Calculated properties

formula	case	theory	remark	harmonic wavenumber (intensity-weighted mean) [cm-1]	harmonic wavenumber with D in place of H [cm-1]
hydroxylated α-cristobalite SiO$_{2}$(101) (single silanols, 4.9 OH/nm²)	band of the antisymmetric deformation of CH3 bonded to Si (6 modes per cell) at the reacting site before the step O-SiMe3* + ZrCp(NMe2)3 → O-Zr(C5H5)(NMe2)2* + SiMe3(NMe2) (earlier: SiMe3(NMe2) binds at O-H and loses NMe2 as HNMe2), 1.6 nm² supercell	r²SCAN+rVV10	such values missed their lab check in r2SCAN+rVV10	1455	1049